Formula & System & Theory & Remark & E$_{ads}$ before reaction (negative = bound) [eV] & E(product) − E(separated reactants) [eV] \\
\hline
clean titanium-terminated TiN(111) surface & etch step CHF3(g) → CHF2 (on 3 Ti) + F (on 3 Ti) (CHF3 breaking its C-F bond), surface area of 0.93 nm² per cell & rev-vdW-DF2//r²SCAN+rVV10 & not checked against measurements; its electronic state is in doubt; r2SCAN+rVV10's magnetism here may be an artefact & -0.17 & -3.54 \\
amorphous SiO$_{2}$ presenting 1.4 free OH per nm² & ligand transfer O* + SOBr2 → O-SOBr* + Br*, which hands Br to a top Si atom (originally bonded to 4 O), surface area of 1.45 nm² per cell & r²SCAN+rVV10 & not checked against measurements; one patch of a glass that a learned potential made; the site is in a strained three-membered ring; the surface is metastable, as it has a lower form & -0.80 & -1.08 \\